r2SCAN+rVV10 run on clean Rh(111) surface, band of the Al-Cl stretch of Cl bonded to Al (one mode per cell) at the reacting site after the step AlCl3 → AlCl2* + Cl*, 1.0 nm² supercell (remark: such values missed their lab check in r2SCAN+rVV10; the product may have lower forms) finished: harmonic wavenumber = 553 1/cm
r2SCAN+rVV10 run on Se-for-anion substituted Pca21 Hf0.5Zr0.5O2, 6.25% of the anion sites, fully relaxed Hf16Zr16O60Se4 supercell, one special quasi-random structure finished: density = 8.293 g/cm³, effective polar optical phonon frequency = 272 1/cm
r2SCAN run on carborundum [F-43m], nickel replacing silicon at the carbon core of the Lomer edge dislocation, Burgers vector 1/2⟨110⟩, line along ⟨110⟩, glide plane (001), core structure: 5/7 ring, one defect per 12.3 Å of line (remark: this method missed its lab check in Si; the crystal between the cell's cores is strongly sheared) finished: Eb to the dislocation (q = -1, Eb > 0 attractive) = 1.03 eV, Eb to the dislocation (q = +1, Eb > 0 attractive) = 1.63 eV, Eb to the dislocation (q = 0, Eb > 0 attractive) = 1.21 eV
r2SCAN run on nickel monoaluminide [Pm-3m], ruthenium-for-nickel substitution (RuNi), isostructural with CsCl, 108 atomic sites per supercell finished: μ(Ru) = 0.00 Bohr magnetons
r2SCAN run on amorphous In-Zn oxide (In:Zn = 5:1), In atom (bonded to 5 O; 2.85 Å from the defect) at interstitial H (charge +1; as a hydroxyl; nearest metals In at 2.5 Å, In at 2.6 Å, In at 2.7 Å, In at 2.8 Å and Zn at 2.9 Å) (remark: not checked against measurements; a learned potential made the glass; without the cell's charged background, about 0.2 eV higher per unit of positive charge; with the core hole its sign may differ) finished: In 1s BE shift (initial state only) vs. mean In BE of the defect-free film = 0.80 eV, initial-state In 1s core-level shift (CLS) from the same atom's binding energy in the pristine structure = 0.28 eV
HSE06 (relaxed in HSE06) run on F on O's site in amorphous In-Ga-Zn oxide (In:Ga:Zn = 4:2:3), at an O site originally bonded to In at 2.07 Å, In at 2.10 Å, In at 2.17 Å (remark: a learned potential made the glass; not checked against measurements; one site in one model) finished: Fermi level, counted upwards from the conduction band minimum, at which the ion takes two electrons and parts into a neutral O vacancy and a distant ion (charge +1) = 0.62 eV
rev-vdW-DF2 run on reaction Ru(acac)2* + H* → Ru(acac)* + Hacac* on Al/Ru-terminated RuAl(110), Hacac: acetylacetone (enol), acac: acetylacetonate (remark: this method missed its lab check; the saddle is only one stage's, and another may be higher; DFT didn't follow the whole path) finished: transition-state energy relative to the separately adsorbed reactants = 2.23 eV
optB88-vdW on rev-vdW-DF2 geometries run on bare θ-TaN(0001), Ta termination, ordered monolayer of the amine C12H27N (R-NH2 → RNH2*, R = dodecyl), packing density 5.38 molecules/nm², 2 per supercell (remark: not checked against measurements; noisy by about 0.05 eV) finished: work function Φ of the uncoated substrate = 5.26 eV